[DFT-r2SCAN] BaMgSi [Pnma, #62], (010) face, film 7.1 angstroms in thickness: surface energy = 0.79 J/m²
[DFT-HSE06] HfRu2In [P4/mmm, #123], In_Hf⁰, 32-atom cell, μi = μi(pure element) (remark: doubtful: it includes the strain energy of another functional's geometry): formation energy = 1.79 eV
[optB88-vdW] TaNb2 [Cmmm]: density of states within about 0.4 eV of the Fermi level = 1.385 states/eV per atom
[DFT (LDA)] Au7AgIn6Sn2 [Pmm2, #25], V_Au⁰ (site 2 of 5), 32-atom cell, μi = μi(pure element) (remark: doubtful: it includes the strain energy of another functional's geometry): formation energy = 0.88 eV
[SevenNet-0 (machine-learned potential)] Hf3GeO8 [P2/m, #10], O_i⁰, 24-atom cell, μi = μi(pure element): formation energy = 1.46 eV
[PET-OMat-S (machine-learned potential)] Mg2Fe3P [R-3m, #166], Zn_Fe, 1 of 12 replaced (remark: not the ground state): substitution energy = 0.01 eV
[DFT-r2SCAN] Mg2Ru2Sn [P4/mbm, #127]: volume = 18.2 Å³ per atom
[r2SCAN+rVV10] Ni5Zn2As [I4/mmm], (100) surface, 7.2 Å film (remark: doubtful): density of states within about 0.2 eV of the Fermi level = 0.823 states/eV per atom
[PBE0] CsSnSb [P63mc]: calculated widest gap near the Fermi level = 1.010 eV, calculated gap between filled and empty levels = 1.010 eV
[PET-MAD-S 1.6 (machine-learned potential)] Zr2ZnN [Cmcm, #63], (001) face, film 8.8 angstroms in thickness: surface energy = 1.77 J/m²
[DFT-r2SCAN] AgSbTe2 [P-3m1, #164], Ag_Sb⁰ (site 2 of 2), 36-atom supercell: density of states within about 0.4 eV of the Fermi level = 0.425 states/eV per atom
[r2SCAN+D3(BJ)] MgSc4PdCu2 [R-3m, #166], (11-20) face, film 9.3 angstroms in thickness: density of states within about 0.2 eV of the Fermi level = 0.859 states/eV per atom